crystal & space group & system & experimental value & functional & remark & calculated smallest direct gap [eV] \\
\hline
triclinic TiCsSeS2 (100) surface & P-1, triclinic & 10.8 Å film & - & HSE06 hybrid DFT & - & 1.957 \\
rhombohedral Pb5STe4 (11-20) surface & R-3m, rhombohedral & 4.5 Å film & - & HSE06 hybrid DFT & - & 1.777 \\
monoclinic Cd5SSeTe3 & Cm, monoclinic & - & - & HSE06 hybrid DFT & - & 1.192 \\
orthorhombic AlIn4As2Sb3 (100) surface & Imm2, orthorhombic & 4.4 Å film & - & HSE06 hybrid DFT & - & 1.604 \\
tetragonal In2CuAsTe2 (100) surface & I-4m2, tetragonal & 8.7 Å film & - & HSE06 hybrid DFT & - & 0.828 \\
CdZn2Se3 & Cc & - & - & HSE06 hybrid DFT & - & 1.969 \\
NaGaO2 & Pna21 & (010) surface, 3.6 Å film & - & PBEsol+D3 & - & 2.368 \\
Cu2O & Pn-3m & (311) surface, 6.4 Å film & bulk Cu2O (Pn-3m): band gap = 2.1 eV (298 K) & HSE06 hybrid DFT & - & 1.839 \\
orthorhombic Cu2O3 (dicopper trioxide) & Fdd2, orthorhombic & - & - & mBEEF & - & 0.418 \\
Mg2Pb2Se3Te & P1 & (010) surface, 8.3 Å film & - & HISS+SOC & - & 1.861 \\
trigonal AlInSrGe2 (11-20) surface & P3m1, trigonal & 8.7 Å film & - & PBEsol+D3 & doubtful: the gap is so narrow that the bands may be crossed or inverted & 0.125 \\
InAl2As3 & Pmn21 & (100) surface, 12.3 Å film & - & HSE06 hybrid DFT & - & 1.946 \\